Calculated properties

hcp barium, unrelaxed symmetry: Cmcm | OFR2 (remark: doubtful) | mean Fermi velocity: 2.323 10⁵ m/s
orthorhombic La<sub>2</sub>CdSi (Pmmm) | WC (remark: doubtful) | mean Fermi velocity: 2.637 10⁵ m/s